r²SCAN+rVV10 predicts that SnBiGeO$_{5}$ (space group P2$_{1}$, monoclinic) has a formation energy of -1.6 eV per atom.
r²SCAN gives AlMgON (space group Pca2$_{1}$, orthorhombic) a formation energy of -2.2 eV per atom.
GGA-PBEsol predicts that Zn$_{5}$PdCo$_{4}$ (space group P2$_{1}$, monoclinic) has a formation energy of -0.1 eV per atom.
r²SCAN gives Pt2FeGa (space group I4/mmm) a formation energy of -0.5 eV per atom.
r²SCAN+rVV10 predicts that AlZn$_{3}$Sb$_{3}$ (space group P2/m, monoclinic) has a formation energy of 0.0 eV per atom.
HSE gives Zr$_{2}$Cd$_{3}$CaNa$_{4}$O$_{10}$ (space group C2/m, monoclinic) a formation energy of -2.2 eV per atom.
r²SCAN predicts that CuBiBaF$_{7}$ (space group P4/nmm, tetragonal) has a formation energy of -2.8 eV per atom.
HSE gives Al12O17 (space group P63/mmc) a formation energy of -3.0 eV per atom.
HSE gives Fe$_{4}$MgCaO$_{8}$ (space group P-31m, trigonal) a formation energy of -2.0 eV per atom.
r²SCAN+rVV10 gives GaBi$_{2}$AgO$_{5}$ (space group Pc, monoclinic) a formation energy of -1.3 eV per atom.
r²SCAN+rVV10 gives Cd$_{4}$Hg$_{3}$Te$_{6}$I$_{2}$ (space group Cm, monoclinic) a formation energy of -0.4 eV per atom.
r²SCAN+U predicts that Mn$_{2}$CuLuO$_{4}$ (space group P-3m1, trigonal) has a formation energy of -2.3 eV per atom.